First-principles data

HSE06 hybrid DFT gives tetragonal Zr3Fe (110) in P4/mmm (6.8 Å thick film) (remark: doubtful) a magnetic moment per atom of 0.20 Bohr magnetons per atom.
MS-PBEl gives orthorhombic UPO4Cl (001) in Cmcm (3.5 Å thick film) a magnetic moment per atom of 0.29 Bohr magnetons per atom.
DFT-LDA gives the (100) surface of TiV2Mn in Immm (4.4 Å film) (remark: doubtful) a magnetic moment per atom of 0.52 Bohr magnetons per atom.
r2SCAN meta-GGA predicts that cubic Ba2UMnS6 in Fm-3m has a magnetic moment per atom of 0.50 Bohr magnetons per atom.
DFT-LDA predicts that tetragonal U2Ir2Sn in P4/mbm has a magnetic moment per atom of 0.33 Bohr magnetons per atom.
GAM gives monoclinic MnFe5Ni6 (100) in C2/m (18.2 Å thick film) a magnetic moment per atom of 1.80 Bohr magnetons per atom.
HSE12s predicts that delafossite SmCuO2 has a magnetic moment per atom of 1.25 Bohr magnetons per atom.
BEEF-vdW gives tetragonal Ti5Mn4Ru in P4/mmm a magnetic moment per atom of 0.09 Bohr magnetons per atom.
r2SCAN meta-GGA predicts that trigonal LaIrSbO6 in P312 has a magnetic moment per atom of 0.11 Bohr magnetons per atom.
BLYP+SOC predicts that tetragonal VMoFe2 (110) in P4/mmm (3.9 Å thick film) (remark: doubtful) has a magnetic moment per atom of 0.26 Bohr magnetons per atom.
r2SCAN meta-GGA gives the (001) surface of Ca3FeN3 in Cmcm (7.4 Å film) a magnetic moment per atom of 0.43 Bohr magnetons per atom.
DFT (PBEsol) gives a (100)-oriented slab of CaIr2GaSi (film thickness ~8 Å, plane indexed on the ordered lattice, Eu replacing the outermost Ca atoms) a magnetic moment per atom of 0.69 Bohr magnetons per atom.
r2SCAN meta-GGA gives cubic Co2AlSi (110) in Fm-3m (3.9 Å thick film) a magnetic moment per atom of 0.52 Bohr magnetons per atom.
r2SCAN meta-GGA predicts that the (10-10) surface of Ta2RuFe3 in P63/mmc (4.1 Å film) has a magnetic moment per atom of 1.35 Bohr magnetons per atom.
DFT (PBEsol) predicts that the (11-20) surface of Fe3Co2Ni2 in R3m (3.7 Å film) has a magnetic moment per atom of 1.92 Bohr magnetons per atom.
HSE06 hybrid DFT predicts that the (100) surface of BaMnAs2O8 in C2/m (12.1 Å film) (remark: not the ground state) has a magnetic moment per atom of 0.14 Bohr magnetons per atom.
DFT (PBEsol) gives CoPt2Ni4 in R3m a magnetic moment per atom of 0.69 Bohr magnetons per atom.
rVV10 gives a two-dimensional structure of monoclinic VSnS4 in C2/m (number of layers: 1) a magnetic moment per atom of 0.12 Bohr magnetons per atom.
HSE06 hybrid DFT gives monoclinic FeTa2S6 in C2/m a magnetic moment per atom of 0.22 Bohr magnetons per atom.
DFT-LDA gives tetragonal Fe2PtPdNi2 (101) in P4/mmm (10.2 Å thick film) a magnetic moment per atom of 1.30 Bohr magnetons per atom.
HSEsol gives tetragonal HoNi2Ge2 in I4/mmm (remark: not the ground state) a magnetic moment per atom of 0.98 Bohr magnetons per atom.
HSE06 hybrid DFT gives rhombohedral RuCo2Ni (11-20) in R3m (5.1 Å thick film) (remark: doubtful: the run may have ended in a false, metastable or unconverged electronic or spin state) a magnetic moment per atom of 1.50 Bohr magnetons per atom.
DFT (PBEsol) gives a (010)-oriented slab of HfCo6Zn5 (approx. thickness: 12 Å, orientation: {110} (parent cubic basis), substitution: Hg for outermost Zn) a magnetic moment per atom of 0.33 Bohr magnetons per atom.
DFT (PBEsol) predicts that Ni3Sn-type Ni3In (0001) (10.4 Å thick film) has a magnetic moment per atom of 0.18 Bohr magnetons per atom.
r2SCAN meta-GGA gives a (100)-oriented slab of Fe4Pt2Pd2Ni (thickness ≈ 11 Å, indices referred to the ordered cell) a magnetic moment per atom of 1.64 Bohr magnetons per atom.
r2SCAN+rVV10 gives the (001) surface of Ti2Fe in I4/mmm (9.4 Å film) (remark: doubtful) a magnetic moment per atom of 0.02 Bohr magnetons per atom.
HISS gives tetragonal HfMoO4 in I4_1/amd a magnetic moment per atom of 0.33 Bohr magnetons per atom.
DFT (PBEsol) gives a (010)-oriented slab of TiTaO4 (film thickness ~11 Å, plane indexed on the ordered lattice, S replacing the outermost O atoms) a magnetic moment per atom of 0.17 Bohr magnetons per atom.
HSE12 predicts that trigonal Nd2CN2O2 in P-3m1 has a magnetic moment per atom of 0.86 Bohr magnetons per atom.
DFT (PBEsol) gives orthorhombic MnCoZn2 in Pmmm a magnetic moment per atom of 1.05 Bohr magnetons per atom.
DFT (PBEsol) predicts that a (001)-oriented slab of FeF2 (ferrous fluoride) (approximately 10 Å thick, with Cl on the outermost F sites) has a magnetic moment per atom of 1.33 Bohr magnetons per atom.
r2SCAN meta-GGA predicts that the (100) face of orthorhombic CoSi (cobalt monosilicide) in Pnma (5.3 Å thick film) has a magnetic moment per atom of 0.56 Bohr magnetons per atom.